First-principles data

Task: estimate the r2SCAN+rVV10 result for Sm₃Au₃Bi₄ in I4̄3d (at 300 K).
Answer: frequency at which the normalised accumulated lattice thermal conductivity reaches 50% 24 cm^-1 and frequency at which the normalised accumulated lattice thermal conductivity reaches 90% 58 cm^-1